DFT results

| Formula | Space group | System | measured | Functional | Remark | Calculated energy gap [eV] |
|---|---|---|---|---|---|---|
| (11-20) VCu2 surface | P6/mmm | slab thickness = 8.3 Å | - | HSE06 | - | 0.0 |
| scandium(III) selenide | P-3m1 | nanosheet, layer count 3 | bulk Sc2Se3 (Fddd): band gap = 2.13 eV | rev-vdW-DF2 | - | 1.2 |
| (100) Ni6SbTe2 surface | I4mm | slab thickness = 5.6 Å | - | HSE06 | - | 0.0 |
| (010) Nb3WMo2 surface | Cm | slab thickness = 9.6 Å | - | HISS | - | 0.0 |
| (11-20) BaRh2In surface | R-3m | slab thickness = 4.6 Å | - | HSE06 | - | 0.0 |
| (10-11) BaCa2Mg2Sn2 surface | R-3m | slab thickness = 4.3 Å | - | HSE06 | - | 0.0 |
| Pb2STe | R3m | (11-20) surface, 12.8 Å film | - | MS0 | - | 1.2 |
| ordered TiIrSi0.25Ge0.75 | Pm | - | - | r²SCAN+D3(BJ) | - | 0.0 |
| Y4Ag2InGa | R-3m | (11-20) surface, 5.1 Å film | - | r2SCAN | - | 0.0 |
| PuRuB4 | Cmmm | - | - | HSE06 | not the ground state | 0.0 |
| (001) WVO4 surface | P-421m | slab thickness = 11.1 Å | - | HSE06 | doubtful | 0.5 |
| Ca3PdIn3Sn2 | P-62m | - | - | HSE06 | - | 0.0 |
| Hf5N4 | I4/m | (100) surface, 3.5 Å film | - | r²SCAN+D3(BJ) | - | 0.0 |
| (100) ordered Mg0.2Hg0.8Se surface | I-4m2 | slab thickness = 8.7 Å | - | N12-SX | - | 1.5 |
| PuRh3 | R-3m | - | PuRh3 (AuCu3 type, Pm-3m): band gap = 0 eV (metallic, no gap) | PBEsol+SOC | - | 0.0 |
| AuBi | - | film with its surfaces parallel to the (110) planes, ~10 Å thick, outermost Au replaced by Pd | - | HISS+SOC | - | 0.0 |